* TiNbMn4 in R3m: r²SCAN interband part of Im ε(ω) at a photon energy of 0.5 eV 54, interband part of Im ε(ω) at a photon energy of 0.75 eV 45, interband part of Im ε(ω) at a photon energy of 1 eV 42, interband part of Im ε(ω) at a photon energy of 1.25 eV 32, interband part of Im ε(ω) at a photon energy of 1.5 eV 37, interband part of Im ε(ω) at a photon energy of 2 eV 29
* CaAu2SnGe in P4/nmm: r²SCAN interband part of Im ε(ω) at a photon energy of 3 eV 16, interband part of Im ε(ω) at a photon energy of 5 eV 6.1